Task: estimate the DFT-PBEsol result for O interstitial at the asymmetric Σ75 (3 -4 0)/(2 -11 10) grain boundary in bcc Mo (52.2°) (site ranked 88 of 142 by stability with a machine-learned interatomic potential (1 = most stable), 0.67 solute atoms/nm²) (remark: not checked against measurements).
Answer: ΔE_seg (reference: solute at its most stable site in bulk Mo, negative = favourable) -0.93 eV